formula & case & theory & remark & average effective coordination number of Tb & average bond length of Tb [Å] & average effective coordination number of Zr & average bond length of Zr [Å] & average effective coordination number of O & average bond length of O [Å] \\
\hline
polar Pca2₁ phase of ZrO2 with 12.5 cat.% Tb and compensating vacancies on 3.12% of O sites & fully relaxed Zr28Tb4O62 supercell, one special quasi-random structure & r2SCAN+rVV10 & a more distorted form of the stress-free polar phase is lower & 6.9 & 2.318 & 6.5 & 2.137 & 3.3 & 2.150 \\